Calculated properties

Within LDA, a 6-layer stack of BN in Ab Bc Ca Ab Ca Bc stacking (sites lettered from the bottom, anions in capitals) (remark: not checked against measurements) is found to have a mean electrostatic potential at layer 2's atoms minus layer 1's (from the bottom) of 163.4 mV, a mean electrostatic potential at layer 3's atoms minus layer 2's (from the bottom) of 147.9 mV, a mean electrostatic potential at layer 4's atoms minus layer 3's (from the bottom) of 141.7 mV, a mean electrostatic potential at layer 5's atoms minus layer 4's (from the bottom) of -141.8 mV and a mean electrostatic potential at layer 6's atoms minus layer 5's (from the bottom) of -163.5 mV.